First-principles data

| crystal | functional | result |
|---|---|---|
| the reaction CH3NC* → CH2NC* + H* on Mo(111) | rev-vdW-DF2 | C-H bond length in the transition state (breaking bond) 1.49 Å; imaginary frequency of the transition state (magnitude, rigid slab) 1011 1/cm; net atomic Bader charges summed over the adsorbate in the transition state -1.50 e; ΔZPE‡ (forward) -0.15 eV |
| surface reaction CH3C(CH)CHC(CH3)CH2O(ads) + O(ads) → CH3C(C)CHC(CH3)CH2O(ads) + OH(ads) on Ru(10-11) | rev-vdW-DF2 | C-H bond length in the transition state (breaking bond) 1.37 Å; H-O bond length in the transition state (forming bond) 1.34 Å; imaginary frequency of the transition state (magnitude, rigid slab) 1560 1/cm; net atomic Bader charges summed over the adsorbate in the transition state -1.73 e; ΔZPE‡ (forward) -0.15 eV |
| surface reaction CH2CHCCH2(ads) + O(ads) → CH2CHCCH(ads) + OH(ads) on Rh(211) | rev-vdW-DF2 | C-H bond length in the transition state (breaking bond) 1.37 Å; H-O bond length in the transition state (forming bond) 1.28 Å; imaginary frequency of the transition state (magnitude, rigid slab) 1549 1/cm; net atomic Bader charges summed over the adsorbate in the transition state -0.93 e; ΔZPE‡ (forward) -0.13 eV |
| the reaction CH3C(CH2)OH* → CH3C(CH)OH* + H* on Ir(211) | rev-vdW-DF2 | C-H bond length in the transition state (breaking bond) 1.50 Å; imaginary frequency of the transition state (magnitude, rigid slab) 792 1/cm; net atomic Bader charges summed over the adsorbate in the transition state -0.02 e; ΔZPE‡ (forward) -0.15 eV |